Simulation summary

transition-state theory on r2SCAN+rVV10 run on amorphous Si₃N₄, surface groups: 4.3 NH₂/nm² + 4.3 NH/nm², reaction Mo(cht)(CO)3 → Mo(cht)(CO)2* + CO (Mo(cht)(CO)3 = tricarbonyl(cycloheptatriene)molybdenum) at a full inhibitor layer of butanal (bound by butanal → C4H8O*; 0.9 per nm²), 1.16 nm² supercell, gas pressure 10 Pa (remark: not checked against measurements; its edge-sharing tetrahedra may be unusually reactive; one patch of a glass that a learned potential made; the slab has a lower form; with estimated vibrations) finished: Ea,des of the gaseous product at 250 °C (Arrhenius) = 0.14 eV, log10 A (s⁻¹) for desorption of the gaseous product at 250 °C = 13.6, base-10 logarithm of the product desorption rate constant in s⁻¹ at 250 °C = 12.3
transition-state theory on rev-vdW-DF2//r2SCAN+rVV10 run on methylated amorphous SiO₂ with 2.8 × 10¹⁴ Si-CH₃/cm² and 1.4 × 10¹⁴ OH/cm² (SiOCH model), reaction [C8H18O3P]* + Ru(tmm)(CO)3 → [C8H18O3P]Ru(tmm)(CO)2* + CO (Ru(tmm)(CO)3 = tricarbonyl(trimethylenemethane)ruthenium) at a full inhibitor layer of octylphosphonic acid (bound by OctPO3H2 + OH* → PC8H18O3* + H2O; 0.7 per nm²), 1.45 nm² supercell, gas pressure 10 Pa (remark: not checked against measurements; one patch of a glass that a learned potential made; the separated products may be too high; the slab may have a lower form; with estimated vibrations) finished: Ea,des of the gaseous product at 250 °C (Arrhenius) = 0.17 eV, base-10 logarithm of the product desorption rate constant in s⁻¹ at 250 °C = 12.3